Simulation summary

HSE06 run on BaInSb(100) [Pnma], thickness t = 8.2 Å finished: calculated energy gap = 0.00 eV
HSE12s run on Sc4S [R-3m], (10-11) surface, 8.8 Å film finished: calculated energy gap = 0.00 eV